Computed values

1. gaseous S(OH)(OiPr), name: hydroxo(isopropoxo)sulfur: G0W0@ωB97X-D3(BJ)//ωB97X-D3(BJ) (remark: not checked against measurements) E$_B$ of occupied level 15 (numbered from the HOMO, degenerate levels grouped) 22.1 eV, E$_B$ of occupied level 16 (numbered from the HOMO, degenerate levels grouped) 22.8 eV, E$_B$ of occupied level 17 (numbered from the HOMO, degenerate levels grouped) 25.3 eV, E$_B$ of occupied level 18 (numbered from the HOMO, degenerate levels grouped) 31.7 eV, E$_B$ of occupied level 19 (numbered from the HOMO, degenerate levels grouped) 32.9 eV